[hybrid DFT (HSE06)] AlGa₂Ni₃ in P3̄m1 (remark: doubtful: it includes the strain energy of another functional's geometry): formation enthalpy = -0.54 eV per atom
[DFT (PBEsol)] RuMoGe₄ in P2₁/m: formation enthalpy = -0.19 eV per atom
[mBEEF] SrAl2O4 in Ama2 (remark: doubtful: it includes the strain energy of another functional's geometry): formation enthalpy = -3.39 eV per atom [measured: SrAl2O4 (SOL-A): formation enthalpy -559.4 kcal/mol (298 K)]
[BLYP+SOC] Na₂CsH₃ in Immm (remark: doubtful: it includes the strain energy of another functional's geometry): formation enthalpy = -0.23 eV per atom
[rev-vdW-DF2] CrOCl in Pmmn, sheet, 1 layer: formation enthalpy = -1.69 eV per atom
[BEEF-vdW] Cd₂Zn₂Ca₃ in Immm: formation enthalpy = -0.29 eV per atom
[revTPSS] CrRe₄Si₃ in I4/mcm (remark: doubtful: it includes the strain energy of another functional's geometry): formation enthalpy = -0.25 eV per atom
[PET-OMat-S (machine-learned potential)] Pd₃Ca₂ in Cmce: formation enthalpy = -0.67 eV per atom
[PET-OMat-S (machine-learned potential)] IrRu₅ in P6̄2m: formation enthalpy = -0.03 eV per atom
[MS1] BaTiNiAs2 in I-4m2 (remark: doubtful: it includes the strain energy of another functional's geometry): formation enthalpy = -0.94 eV per atom
[r2SCAN+SOC] Mg4La2IrRh in Amm2 (remark: doubtful: it includes the strain energy of another functional's geometry): formation enthalpy = -0.48 eV per atom
[DFT (r2SCAN)] Sn₂CuLi₂ in I4₁/amd: formation enthalpy = -0.32 eV per atom